Calculated properties

With r2SCAN, we obtain for As<sub>Se</sub> in orthorhombic Cd<sub>2</sub>HgS<sub>2</sub>Se in Imm2, orthorhombic (1/5 substitution) a net spin magnetic moment per cell of 1 Bohr magnetons and a highest spin moment of any atom of 0.252 Bohr magnetons.